{"formula": "monoclinic Ni₂CaB₂", "sg": "C2/c", "xc": "GGA-PBEsol", "lowest optical phonon at the zone centre (negative if imaginary) [cm⁻¹]": 137.9, "electron-phonon coupling constant λ": 0.183, "electrons' mean free path at 300 K [nm]": 11.10}